Calculated properties

formula; symmetry; method; formation enthalpy [eV per atom]
hexagonal Co3Ge2SiTi3; P-62c; GGA-PBE; -0.65